N₁₁Sn₆Y₃ (P4bm) was studied in HSE, where its calculated minimum direct band gap equals 2.06 eV and its calculated electronic band gap Eg with SOC included equals 2.01 eV.
ordered Ba₀.₅Ca₀.₅TiO₃ (Fm-3m) was studied in HSE, where its calculated minimum direct band gap equals 3.30 eV.
Within r²SCANh, CuNi2O4 (C2/m) is found to have a calculated minimum direct band gap of 0.84 eV, a crystal density of 6.01 g/cm³ and an energy relative to the most stable decomposition products of 106 meV/atom.
O₇Sn₂Ta₂ (Cmc2₁) was studied in HSE, where its calculated minimum direct band gap equals 3.29 eV, its calculated electronic band gap Eg with SOC included equals 2.81 eV, its crystal density equals 7.69 g/cm³ and its energy relative to the most stable decomposition products equals 96 meV/atom. As measured, O7Sn2Ta2 (sukulaite, Fd-3m) has a density of 8.33 g/cm³ (synthetic).
Within HSE, Nb₂O₁₂Y₅ (C2/m) is found to have a calculated minimum direct band gap of 1.70 eV.
Within HSE, Al₂O₆Se (P4₂/mnm) is found to have a calculated minimum direct band gap of 3.77 eV, a crystal density of 4.80 g/cm³ and an energy relative to the most stable decomposition products of 58 meV/atom.
SrB4Se7 (Pmn21) was studied in HSE, where its calculated minimum direct band gap equals 3.17 eV and its calculated electronic band gap Eg with SOC included equals 3.05 eV.
Within HSE, BiBr₄Li (C2/m) is found to have a calculated minimum direct band gap of 3.24 eV.